Computed values

r²SCAN run on Ti14W4B4C17(0001) surface (R-3m) finished: workfunction = 6.5 eV
r²SCAN run on Co5Ir2Pd8 (I4/m) finished: maximum local moment m_max = 2.27 μB, net magnetization = 0.84 T, absolute value of the spin polarization at E_F = 38 %, FM stabilisation energy against the most favourable competing order = 34 meV per magnetic atom
r²SCAN run on YRh3O6 (P212121) finished: heat of formation = -1.7 eV/atom
r²SCAN run on full-Heusler Ru2HfSn(331) surface finished: surface energy σ = 2.5 J/m²
HSE06 run on PrGaO3 (Pnma) (remark: 4f levels left out) finished: theoretical minimum direct band gap = 5.56 eV
r²SCAN+U run on NaAg3Ru2(SO4)6 (P-1) finished: mean atomic volume = 13 Å^3/atom
r²SCAN run on ScPt5Te2 (I4/mmm), (001) surface finished: surface energy σ = 0.1 J/m²
r²SCAN+rVV10 run on defect chalcopyrite zinc indium telluride finished: magnetization M = 0.0 μB/atom
HSE06 run on aluminate sodalite Sr4Al6WO16 (I-43m) finished: theoretical energy band gap = 5.2 eV
r²SCAN run on Ca3SbN(11-23) surface (P63/mmc) (remark: may be polar) finished: surface energy σ = 1.1 J/m²
HSEsol run on SrLaCdSbO6 (Pc) finished: theoretical energy band gap = 4.2 eV
HSE06 run on Ga(NH2)F2 (P212121) finished: theoretical minimum direct band gap = 5.84 eV